Calculated properties

Calculations on Ba<sub>3</sub>Hf<sub>2</sub>O<sub>7</sub> [I4/mmm, tetragonal] (biaxially strained by -1.5% in the (100) plane) with GW (G₀W₀@r2SCAN) yield a computed electronic band gap of 5.08 eV.
With LDA, we obtain for Ga<sub>3</sub>Sb<sub>2</sub> [P-3m1, trigonal] a computed electronic band gap of 0.00 eV.